Computed values

Within DFT-r2SCAN, NbVWMo (F-43m) is found to have an unscreened Drude plasma frequency ħω_p of 7.43 eV, a lowest plasmon frequency of 11.12 eV, a fraction of incident sunlight absorbed by an opaque specimen of 34 %, a visible light transmission (VLT) through a 10 nm film of 16 % and a ⟨ε<sub>2</sub>^inter⟩ (800–2500 nm) of 35. Within DFT-r2SCAN, V4FeRu3 (Pmmm) is found to have an average QTAIM atomic volume of V of 9.6 Å^3, an average QTAIM atomic volume of Fe of 13.3 Å^3 and an average QTAIM atomic volume of Ru of 17.8 Å^3.